Simulation summary

Crystal  Case  Functional  Remark  Net Mo growth per cycle (100 °C) [atoms/nm²]  Net Mo growth per cycle (200 °C) [atoms/nm²]  Net Mo growth per cycle (300 °C) [atoms/nm²]  Net Mo growth per cycle (400 °C) [atoms/nm²]
thermal ALD of Mo on Mo(110) from MoO2I2, then HCOOH  doses: 10 Pa for 2 s then 100 Pa for 10 s, with 5 s purges  a mean-field microkinetic model on RPBE//rev-vdW-DF2 (worse than guessing on published processes)  this model missed its lab check; saturation is unsure, as dense layers rebuild the surface; no growth of Mo; that may be false, as this functional puts deposition too far uphill  0.00  0.00  0.00  0.00